Relaxed structures from a DFT study of interstitial O near the interface of SiO2 on Si3N4

They can include metastable forms and reference structures, such as a clean host or a free molecule. Learned potentials proposed many of the starting structures, and made any amorphous part.

A periodic cell (H11N81O76Si97, charge -1, net moment 1 μB), relaxed in r2SCAN:
265
Lattice="11.3 0 0 0 11.3 0 0.0291 0.0511 25.4063" pbc="T T T"
O 8.45 8.868 0.035
O 6.314 10.118 0.105
Si 6.889 8.583 0.161
N 1.798 6.441 0.324
Si 3.243 9.701 0.281
O 10.571 10.576 0.309
O 9.008 5.854 0.431
N 10.738 7.848 0.422
Si 9.65 2.225 0.673
O 5.002 5.902 0.748
N 4.226 8.334 0.748
O 11.101 2.923 0.931
N 1.707 9.236 0.871
Si 1.174 1.997 1.047
Si 6.129 4.792 1.077
N 3.795 11.122 1.076
N 8.328 3.063 1.293
Si 3.498 3.813 1.312
Si 5.535 10.877 1.258
Si 10.03 6.608 1.414
N 6.287 1.008 1.616
O 2.571 2.524 1.672
N 5.101 3.493 1.726
N 9.283 0.832 1.816
N 6.647 7.935 1.792
Si 1.547 6.113 1.946
Si 10.649 11.103 1.871
N 11.226 5.494 2.006
Si 7.797 1.565 2.07
N 0.698 0.867 2.216
N 2.739 4.948 2.329
Si 5.051 8.375 2.314
N 7.112 5.262 2.44
Si 1.329 9.168 2.559
Si 5.537 2.131 2.714
Si 8.047 3.873 2.787
N 11.007 9.75 2.849
N 5.222 10.013 2.778
Si 7.408 6.917 2.925
N 9.168 7.097 2.907
H 10.293 9.032 2.927
Si 3.783 10.984 2.866
N 1.494 7.521 3.066
N 7.094 2.521 3.409
Si 10.994 4.602 3.449
H 3.655 6.836 3.431
N 2.402 10.161 3.505
N 4.326 1.235 3.629
N 0.892 3.411 3.741
N 9.502 3.835 3.731
N 4.42 7.454 3.652
Si 0.723 1.681 3.819
Si 2.4 4.225 3.837
H 9.735 1.843 4.069
N 10.477 1.272 4.442
Si 9.668 6.704 4.537
N 11.173 5.98 4.648
N 6.84 7.364 4.572
N 2.426 5.647 4.729
Si 1.355 6.901 4.709
N 1.969 1.125 4.901
N 3.451 3.504 4.984
Si 3.539 1.839 5.091
N 8.455 5.536 5.131
Si 5.251 7.193 5.128
Si 1.903 10.697 5.08
H 7.425 2.44 5.191
Si 9.042 3.998 5.445
N 0.336 10.393 5.663
Si 10.29 0.295 5.768
Si 7.791 6.83 5.916
N 9.274 7.765 5.851
N 8.072 2.689 5.954
Si 3.32 4.966 5.952
N 4.877 5.651 6.015
N 1.86 7.684 6.201
N 3.077 10.128 6.235
H 10.885 4.949 6.343
N 8.925 10.671 6.269
H 5.559 10.658 6.418
N 5.069 8.257 6.539
N 10.203 4.256 6.635
N 4.183 1.518 6.683
Si 3.361 8.505 6.782
Si 9.299 9.071 6.889
Si 4.285 11.115 6.964
N 10.746 0.84 7.303
N 2.288 5.153 7.369
Si 5.799 5.261 7.427
N 7.011 6.543 7.399
Si 0.371 10.627 7.367
Si 7.475 2.476 7.541
N 6.07 3.531 7.648
Si 1.832 6.779 7.73
N 7.699 9.152 7.745
Si 7.988 10.885 7.744
Si 6.331 8.124 7.842
N 6.805 0.858 7.916
N 10.767 9.279 7.948
N 1.641 0.194 8.146
Si 4.681 2.537 8.082
Si 10.264 3.779 8.233
N 0.597 3.142 8.279
N 3.17 7.677 8.317
Si 0.538 1.479 8.405
N 8.933 2.704 8.502
Si 1.966 4.052 8.63
N 4.224 10.831 8.696
N 4.909 5.531 8.848
N 3.275 3.077 8.884
N 0.589 6.941 8.939
Si 5.67 0.361 9.233
N 8.886 11.157 9.186
Si 0.244 8.596 9.296
Si 4.299 7.005 9.437
Si 2.604 10.954 9.435
N 5.618 8.138 9.458
Si 9.409 1.457 9.587
N 10.226 4.846 9.579
H 5.279 4.971 9.608
N 5.107 1.849 9.712
N 1.699 9.535 9.87
N 11.092 1.258 9.969
H 9.365 4.837 10.107
N 1.71 4.819 10.165
Si 0.248 5.73 10.2
N 6.475 10.638 10.293
Si 3.576 2.287 10.42
N 2.421 0.983 10.672
Si 8.059 11.17 10.674
Si 5.864 9.133 10.836
N 10.899 8.679 10.886
N 8.439 1.573 10.981
N 3.86 6.492 11.033
H 8.793 7.04 11.037
Si 0.652 0.858 11.374
Si 2.925 5.017 11.353
Si 1.168 9.208 11.466
N 3.671 3.472 11.714
N 11.163 6.244 11.837
Si 9.968 7.535 11.766
O 7.036 8.736 11.927
N 4.46 9.181 11.903
N 8.706 10.749 12.233
Si 3.758 7.643 12.314
N 0.939 10.673 12.277
N 2.029 8.01 12.4
Si 9.082 1.166 12.493
N 10.783 1.6 12.594
O 2.228 5.41 12.782
O 5.6 4.748 12.936
Si 1.146 6.609 12.939
Si 7.429 9.938 12.999
N 6.083 11.071 13.022
Si 4.525 3.542 13.262
N 9.608 8.156 13.32
Si 4.603 10.256 13.308
H 10.184 8.967 13.524
O 3.253 11.139 13.517
O 5.412 2.25 13.594
O 8.044 1.635 13.676
N 4.643 7.063 13.753
Si 1.692 10.751 13.803
Si 5.996 5.971 13.924
O 7.449 6.752 13.899
Si 6.508 1.147 13.956
Si 0.115 1.901 14.132
O 1.204 3.086 14.176
O 0.828 6.881 14.517
Si 8.408 7.944 14.525
O 0.901 0.569 14.623
O 3.601 3.746 14.624
N 7.561 9.445 14.644
O 1.512 9.426 14.677
N 4.837 9.56 14.892
O 10.262 2.222 15.194
Si 4.504 7.933 15.245
O 6.163 5.172 15.335
Si 2.24 3.297 15.424
O 6.387 0.534 15.466
Si 1.514 8.024 15.47
Si 6.28 10.193 15.634
O 3.037 7.635 15.837
O 9.116 7.78 15.961
O 2.405 1.872 16.236
O 5.631 7.425 16.32
O 1.518 4.376 16.453
Si 6.317 5.991 16.724
Si 10.229 2.024 16.795
O 10.495 5.812 16.835
O 0.784 8.242 16.881
O 8.726 1.607 17.126
Si 9.291 6.812 17.248
O 6.163 9.964 17.238
O 0.057 0.972 17.25
O 7.821 6.103 17.307
Si 1.664 0.894 17.37
Si 0.207 4.691 17.415
O 1.924 10.571 17.487
O 10.587 3.383 17.555
O 5.448 5.182 17.773
Si 1.163 9.252 18.117
O 4.656 2.836 18.347
Si 7.963 1.835 18.528
O 7.254 3.292 18.576
Si 5.831 10.803 18.6
O 4.368 0.196 18.676
O 6.827 0.742 18.659
O 2.239 1.586 18.718
O 9.63 7.547 18.651
O 11.04 9.704 18.743
Si 5.776 3.946 18.752
O 0.587 5.135 18.905
Si 3.815 1.665 19.093
O 2.059 8.389 19.185
Si 9.912 8.859 19.587
O 9.066 1.551 19.667
O 8.541 9.668 19.833
O 6.004 9.905 19.928
O 5.703 4.613 20.206
O 3.828 6.57 20.223
Si 0.732 4.982 20.513
Si 2.498 7.477 20.482
O 3.917 2.101 20.641
O 1.809 3.785 20.694
Si 7.315 9.941 20.901
O 1.319 6.44 20.953
Si 4.816 5.614 21.13
O 7.803 7.266 21.078
O 10.615 8.771 21.059
Si 8.953 1.052 21.211
O 10.659 4.57 21.318
O 7.601 0.176 21.432
Si 3.106 3.22 21.484
O 10.191 0.089 21.614
O 2.853 8.498 21.697
O 8.955 2.466 22.002
O 3.931 4.521 21.96
O 5.682 6.467 22.14
Si 10.81 9.986 22.139
O 7.084 9.038 22.218
O 1.088 10.3 22.387
Si 10.048 3.568 22.482
Si 6.994 7.367 22.599
O 2.638 2.408 22.777
O 11.279 2.655 22.987
Si 2.168 9.232 22.952
O 8.167 6.464 23.365
O 10.106 9.469 23.496
Si 1.405 2.905 23.663
O 1.461 4.584 23.736
O 9.37 4.282 23.77
O 1.273 8.152 23.777
O 3.673 6.528 23.979
O 3.21 9.847 24.042
N 6.205 7.729 24.315
Si 8.347 5.338 24.477
Si 2.56 5.481 24.557
H 9.557 1.776 24.715
O 1.517 1.85 24.895
O 6.945 4.7 25.043
Si 4.793 7.143 25.031
Si 9.979 9.262 25.087
O 3.364 4.206 25.17
Si 1.092 7.967 25.367

A periodic cell (H11N81O76Si97, charge -1, net moment 1 μB), relaxed in r2SCAN:
265
Lattice="11.3 0 0 0 11.3 0 0.0291 0.0511 25.4063" pbc="T T T"
O 6.314 10.128 0.139
Si 6.879 8.604 0.235
N 1.814 6.457 0.349
Si 3.226 9.719 0.304
O 10.519 10.567 0.306
O 9.018 5.874 0.361
N 10.741 7.843 0.443
Si 9.637 2.242 0.667
O 5.004 5.915 0.79
N 4.198 8.353 0.811
O 11.089 2.934 0.922
N 1.686 9.257 0.872
Si 1.164 2.009 1.029
Si 6.136 4.791 1.073
N 3.786 11.136 1.088
N 8.313 3.086 1.286
Si 3.487 3.821 1.317
Si 5.519 10.899 1.28
Si 10.02 6.594 1.406
N 6.276 1.027 1.615
O 2.561 2.531 1.662
N 5.097 3.502 1.72
N 9.27 0.852 1.806
N 6.633 7.951 1.828
Si 10.632 11.114 1.865
N 11.217 5.49 2.005
Si 1.538 6.118 1.963
Si 7.787 1.583 2.068
N 0.686 0.874 2.197
N 2.732 4.951 2.34
N 7.118 5.271 2.428
Si 5.037 8.403 2.37
Si 1.312 9.18 2.568
Si 5.528 2.148 2.721
Si 8.046 3.882 2.795
N 10.99 9.763 2.846
N 5.214 10.043 2.802
Si 7.4 6.914 2.949
N 9.157 7.093 2.897
H 10.277 9.045 2.934
Si 3.765 11.008 2.883
N 1.481 7.531 3.074
N 7.087 2.535 3.409
Si 10.987 4.605 3.457
H 3.628 6.873 3.467
N 2.389 10.172 3.509
N 4.314 1.258 3.633
N 0.886 3.414 3.742
N 9.496 3.838 3.738
N 4.405 7.476 3.687
Si 0.715 1.683 3.814
Si 2.391 4.232 3.851
H 9.732 1.86 4.082
N 10.469 1.268 4.434
Si 9.661 6.712 4.538
N 11.164 5.987 4.646
N 6.827 7.369 4.581
N 2.417 5.658 4.736
Si 1.345 6.911 4.722
N 1.962 1.131 4.895
N 3.44 3.515 4.998
Si 3.528 1.852 5.106
N 8.443 5.546 5.122
Si 1.893 10.705 5.093
H 7.415 2.447 5.207
Si 5.243 7.2 5.158
Si 9.031 4.009 5.457
N 0.326 10.403 5.668
Si 10.281 0.305 5.776
N 9.267 7.776 5.848
Si 7.787 6.838 5.926
N 8.064 2.698 5.963
Si 3.307 4.979 5.968
N 4.867 5.659 6.026
N 1.849 7.695 6.208
N 3.071 10.137 6.238
N 8.915 10.681 6.275
H 10.863 4.974 6.367
H 5.548 10.669 6.423
N 5.064 8.269 6.553
N 4.173 1.528 6.688
N 10.18 4.28 6.651
Si 3.353 8.516 6.794
Si 9.292 9.082 6.895
Si 4.277 11.125 6.976
N 10.738 0.854 7.305
N 2.274 5.166 7.376
Si 5.792 5.267 7.441
N 7.005 6.55 7.404
Si 0.36 10.639 7.375
Si 7.466 2.482 7.555
N 6.061 3.538 7.652
Si 1.819 6.792 7.743
N 7.696 9.158 7.75
Si 7.983 10.895 7.761
N 6.795 0.866 7.92
Si 6.327 8.133 7.861
N 10.757 9.288 7.949
Si 4.669 2.548 8.094
N 1.629 0.207 8.152
Si 10.25 3.789 8.249
N 0.584 3.154 8.279
N 3.16 7.688 8.322
Si 0.524 1.49 8.419
N 8.922 2.711 8.513
Si 1.952 4.062 8.641
N 4.211 10.842 8.703
N 3.262 3.089 8.887
N 4.901 5.543 8.856
N 0.574 6.952 8.942
Si 5.659 0.371 9.243
N 8.876 11.172 9.202
Si 0.23 8.608 9.306
Si 4.289 7.017 9.447
Si 2.588 10.968 9.449
N 5.61 8.149 9.466
Si 9.394 1.471 9.613
N 10.212 4.858 9.588
H 5.261 4.982 9.62
N 5.094 1.861 9.715
N 1.683 9.548 9.874
N 11.079 1.276 9.983
H 9.357 4.843 10.125
N 1.696 4.83 10.171
Si 0.235 5.742 10.211
N 6.466 10.648 10.294
Si 3.564 2.302 10.432
N 2.406 0.999 10.676
Si 8.046 11.179 10.695
Si 5.848 9.149 10.85
N 10.881 8.694 10.888
N 8.425 1.583 11.003
N 3.837 6.509 11.031
H 8.778 7.054 11.031
Si 0.631 0.876 11.397
Si 2.914 5.028 11.364
Si 1.15 9.223 11.473
N 3.665 3.485 11.718
N 11.146 6.26 11.838
Si 9.948 7.549 11.77
O 7.018 8.752 11.935
N 4.436 9.209 11.893
N 8.691 10.756 12.249
Si 3.741 7.666 12.311
N 0.925 10.687 12.284
N 2.009 8.022 12.397
Si 9.065 1.172 12.521
N 10.764 1.611 12.619
O 2.206 5.422 12.783
O 5.592 4.768 12.915
Si 1.128 6.623 12.943
Si 7.412 9.945 13.02
N 6.074 11.088 13.035
Si 4.534 3.558 13.272
N 9.587 8.169 13.319
Si 4.589 10.276 13.314
H 10.169 8.972 13.536
O 3.237 11.161 13.512
O 5.413 2.263 13.611
O 8.038 1.632 13.71
N 4.628 7.088 13.724
Si 1.682 10.764 13.813
Si 5.977 5.994 13.913
O 7.444 6.75 13.877
Si 6.497 1.154 14
Si 0.102 1.913 14.163
O 1.199 3.089 14.174
O 0.803 6.896 14.517
Si 8.39 7.934 14.53
O 0.889 0.574 14.636
O 3.59 3.771 14.611
O 1.504 9.433 14.677
N 7.54 9.434 14.658
N 4.809 9.569 14.885
O 10.27 2.232 15.248
Si 4.499 7.933 15.235
O 6.085 5.215 15.318
Si 2.24 3.318 15.42
O 6.373 0.51 15.494
Si 1.512 8.028 15.466
Si 6.251 10.17 15.653
O 3.029 7.623 15.817
O 9.138 7.761 15.946
O 2.415 1.896 16.231
O 5.644 7.445 16.274
O 1.505 4.402 16.431
O 10.438 5.766 16.847
Si 6.245 5.96 16.758
Si 10.257 2.017 16.853
O 0.808 8.25 16.892
O 6.816 3.695 17.09
O 8.773 1.595 17.222
Si 9.254 6.8 17.247
O 6.107 9.908 17.249
O 0.102 0.962 17.27
Si 1.71 0.913 17.377
Si 0.209 4.695 17.416
O 7.743 6.232 17.374
O 1.984 10.582 17.471
O 10.653 3.358 17.629
O 5.248 5.328 17.819
Si 1.223 9.272 18.102
O 4.708 2.824 18.36
Si 5.944 3.923 18.528
Si 5.851 10.734 18.631
O 6.958 0.557 18.687
O 2.307 1.579 18.723
Si 8.04 1.717 18.657
O 9.691 7.522 18.651
O 11.101 9.727 18.743
O 4.427 0.179 18.762
O 0.633 5.177 18.889
Si 3.888 1.679 19.106
O 7.347 3.079 19.131
O 2.096 8.422 19.199
Si 9.995 8.849 19.544
O 9.2 1.288 19.712
O 8.575 9.561 19.803
O 5.821 4.678 20.04
O 6.031 9.802 19.96
O 3.871 6.601 20.168
Si 0.775 4.995 20.488
Si 2.545 7.478 20.464
O 3.942 2.087 20.671
O 1.857 3.813 20.709
Si 7.375 9.834 20.87
Si 4.916 5.608 20.952
O 1.359 6.451 20.951
O 10.64 8.731 21.047
Si 9.007 0.943 21.268
O 10.681 4.564 21.272
Si 3.183 3.26 21.466
O 7.676 11.311 21.524
O 2.923 8.463 21.715
O 10.251 11.335 21.747
O 4.055 4.56 21.874
O 5.815 6.531 21.94
O 8.986 2.401 21.989
O 7.297 8.712 22.041
Si 10.86 9.91 22.162
Si 10.059 3.547 22.416
O 1.134 10.238 22.399
O 2.711 2.51 22.806
Si 6.818 7.381 22.852
O 11.305 2.679 22.962
Si 2.22 9.184 22.959
O 8.104 6.475 23.28
O 10.156 9.357 23.507
Si 1.426 2.942 23.642
O 9.345 4.306 23.675
O 1.448 4.624 23.743
O 1.315 8.112 23.791
O 3.688 6.537 23.998
O 3.245 9.814 24.064
Si 8.347 5.341 24.419
N 6.125 7.765 24.387
Si 2.549 5.498 24.565
H 9.538 1.808 24.702
O 1.514 1.88 24.877
O 6.933 4.749 25.015
Si 4.715 7.155 25.123
Si 9.975 9.233 25.093
O 3.363 4.232 25.178
Si 1.093 7.972 25.378
O 8.458 8.867 25.389

A periodic cell (H11N81O76Si97), relaxed in r2SCAN:
265
Lattice="11.3 0 0 0 11.3 0 0.0291 0.0511 25.4063" pbc="T T T"
O 6.318 10.188 0.166
O 8.986 5.95 0.339
N 1.8 6.501 0.345
Si 6.905 8.68 0.299
Si 3.218 9.756 0.311
O 10.55 10.63 0.29
N 10.723 7.893 0.416
Si 9.63 2.272 0.656
O 5.012 5.966 0.814
N 4.192 8.403 0.839
O 11.093 2.952 0.882
N 1.677 9.29 0.871
Si 1.173 2.04 1.016
Si 6.132 4.829 1.087
N 3.772 11.178 1.088
N 8.315 3.126 1.282
Si 3.483 3.86 1.327
Si 5.505 10.954 1.294
Si 10.005 6.641 1.395
N 6.263 1.082 1.614
O 2.563 2.567 1.663
N 5.091 3.55 1.736
N 9.262 0.883 1.794
N 6.641 8.015 1.872
Si 10.632 11.155 1.859
N 11.199 5.523 1.986
Si 1.522 6.154 1.962
Si 7.78 1.624 2.063
N 0.688 0.911 2.189
N 2.715 4.988 2.339
N 7.124 5.309 2.429
Si 5.035 8.458 2.399
Si 1.301 9.21 2.568
Si 5.522 2.192 2.731
Si 8.048 3.917 2.796
N 10.98 9.798 2.833
N 5.203 10.1 2.815
N 9.157 7.124 2.902
H 10.262 9.089 2.944
Si 3.748 11.052 2.885
Si 7.401 6.947 2.969
N 1.471 7.561 3.079
N 7.086 2.574 3.409
Si 10.984 4.626 3.443
H 3.619 6.928 3.478
N 2.381 10.2 3.504
N 4.303 1.297 3.632
N 0.883 3.437 3.733
N 9.501 3.851 3.731
N 4.407 7.516 3.705
Si 0.713 1.704 3.813
Si 2.386 4.258 3.851
H 9.724 1.848 4.072
N 10.469 1.273 4.431
Si 9.662 6.72 4.538
N 11.166 5.997 4.638
N 6.83 7.381 4.602
N 2.422 5.682 4.739
Si 1.342 6.929 4.728
N 1.954 1.145 4.902
N 3.43 3.532 4.999
Si 3.519 1.87 5.11
N 8.444 5.546 5.117
Si 1.891 10.716 5.094
H 7.414 2.454 5.204
Si 5.244 7.213 5.173
Si 9.035 4.008 5.451
N 0.325 10.394 5.662
Si 10.281 0.297 5.767
Si 7.792 6.832 5.937
N 9.273 7.766 5.86
N 8.067 2.697 5.959
Si 3.308 4.991 5.968
N 4.87 5.664 6.03
N 1.846 7.699 6.225
N 3.071 10.135 6.232
N 8.916 10.67 6.271
H 10.869 4.97 6.365
H 5.553 10.674 6.399
N 10.184 4.277 6.647
N 5.063 8.272 6.574
N 4.17 1.528 6.687
Si 3.35 8.517 6.81
Si 9.291 9.073 6.9
Si 4.283 11.122 6.96
N 10.737 0.841 7.3
N 2.276 5.158 7.378
Si 5.794 5.258 7.441
N 7.008 6.54 7.414
Si 0.356 10.625 7.37
Si 7.468 2.473 7.55
N 6.063 3.529 7.652
Si 1.822 6.782 7.748
N 7.694 9.15 7.753
Si 7.98 10.885 7.75
N 6.794 0.853 7.92
Si 6.328 8.123 7.869
N 10.756 9.278 7.953
N 1.628 0.188 8.148
Si 4.673 2.537 8.094
Si 10.253 3.774 8.241
N 0.588 3.139 8.273
N 3.162 7.673 8.337
Si 0.527 1.476 8.407
N 8.925 2.696 8.509
Si 1.956 4.048 8.635
N 4.216 10.824 8.69
N 3.266 3.075 8.893
N 4.901 5.524 8.859
N 0.573 6.935 8.945
Si 5.66 0.35 9.241
N 8.872 11.153 9.196
Si 0.229 8.591 9.304
Si 2.593 10.945 9.435
Si 4.292 6.995 9.455
N 5.613 8.127 9.48
Si 9.395 1.452 9.603
N 10.214 4.837 9.585
H 5.271 4.962 9.617
N 5.097 1.84 9.715
N 1.689 9.525 9.873
N 11.082 1.253 9.969
H 9.358 4.82 10.122
N 1.7 4.812 10.171
Si 0.236 5.72 10.204
N 6.457 10.628 10.311
Si 3.567 2.276 10.426
N 2.412 0.97 10.674
Si 8.044 11.157 10.686
N 10.889 8.666 10.896
Si 5.856 9.118 10.861
N 8.422 1.561 10.996
H 8.778 7.034 11.041
N 3.859 6.469 11.05
Si 0.641 0.839 11.371
Si 2.917 4.997 11.361
Si 1.165 9.187 11.47
N 3.671 3.456 11.724
N 11.146 6.227 11.837
Si 9.956 7.521 11.771
O 7.032 8.717 11.945
N 4.456 9.148 11.934
N 8.69 10.733 12.245
Si 3.752 7.61 12.338
N 0.936 10.656 12.274
N 2.019 7.983 12.411
Si 9.063 1.147 12.507
N 10.766 1.572 12.589
O 2.213 5.386 12.787
Si 1.127 6.581 12.935
O 5.619 4.71 12.969
Si 7.424 9.913 13.02
N 6.07 11.035 13.06
Si 4.525 3.517 13.272
N 9.6 8.134 13.332
Si 4.595 10.211 13.344
H 10.17 8.952 13.531
O 5.389 2.214 13.633
O 3.239 11.083 13.557
O 8.027 1.603 13.702
N 4.637 7.021 13.785
Si 1.669 10.714 13.806
O 7.444 6.722 13.927
Si 6.491 1.113 13.991
Si 5.996 5.936 13.957
Si 0.113 1.871 14.113
O 1.224 3.034 14.131
O 0.79 6.831 14.513
Si 8.406 7.913 14.541
O 0.886 0.539 14.624
O 3.595 3.755 14.628
O 1.442 9.388 14.67
N 7.561 9.413 14.667
N 4.835 9.508 14.929
O 10.271 2.208 15.185
Si 4.475 7.885 15.279
Si 2.235 3.258 15.393
O 6.169 5.15 15.381
Si 1.47 7.982 15.45
O 6.376 0.492 15.506
Si 6.278 10.148 15.659
O 2.991 7.605 15.828
O 9.103 7.733 15.984
O 2.463 1.832 16.189
O 1.439 4.273 16.434
O 5.534 7.35 16.415
Si 10.256 1.902 16.766
O 10.412 5.713 16.843
Si 6.277 5.941 16.788
O 0.757 8.193 16.875
O 8.843 1.232 17.097
O 0.133 0.915 17.203
Si 1.728 0.838 17.291
Si 9.265 6.768 17.27
O 6.168 9.887 17.267
Si 0.128 4.583 17.396
O 7.764 6.131 17.404
O 1.994 10.514 17.375
O 10.496 3.274 17.564
O 5.456 5.025 17.82
Si 1.204 9.243 18.046
O 7.32 3.083 18.079
O 4.692 2.543 18.157
Si 8.003 1.642 18.402
Si 5.848 3.618 18.483
O 6.827 0.627 18.717
O 2.261 1.476 18.682
O 9.682 7.51 18.668
O 11.098 9.723 18.698
Si 5.839 10.675 18.654
O 4.364 11.318 18.825
O 0.558 5.055 18.865
Si 3.821 1.528 19.083
O 2.098 8.432 19.148
Si 10.006 8.859 19.535
O 9.018 1.551 19.651
O 8.597 9.604 19.782
O 6.076 9.768 19.981
O 5.862 3.811 20.121
O 3.854 6.646 20.154
O 6.243 5.199 20.391
Si 2.502 7.519 20.438
Si 0.756 4.992 20.463
O 3.909 2.109 20.582
O 1.894 3.864 20.681
O 1.32 6.472 20.86
Si 7.423 9.872 20.884
O 10.656 8.774 21.036
Si 4.894 5.842 21.117
Si 8.982 1.039 21.189
O 10.688 4.582 21.28
Si 3.217 3.305 21.424
O 7.679 0.082 21.466
O 10.249 0.092 21.549
O 2.854 8.494 21.694
O 4.115 4.606 21.821
O 9.013 2.443 21.996
O 5.615 6.899 22.07
O 7.388 8.801 22.098
Si 10.849 10 22.117
Si 10.079 3.585 22.447
O 1.122 10.314 22.387
O 2.756 2.57 22.771
Si 6.822 7.516 22.931
O 0.04 2.727 22.973
Si 2.187 9.236 22.958
O 8.029 6.47 23.236
O 10.124 9.5 23.474
Si 1.475 2.995 23.634
O 9.345 4.356 23.681
O 1.496 4.679 23.708
O 1.276 8.167 23.78
O 3.705 6.594 24.025
O 3.23 9.838 24.061
Si 8.317 5.377 24.416
N 6.158 7.838 24.465
Si 2.562 5.551 24.58
H 9.51 1.845 24.69
O 1.571 1.935 24.864
O 6.912 4.776 25.017
Si 9.983 9.31 25.071
O 3.371 4.279 25.185
Si 4.729 7.214 25.161
Si 1.078 8.014 25.374
O 8.47 8.956 25.395
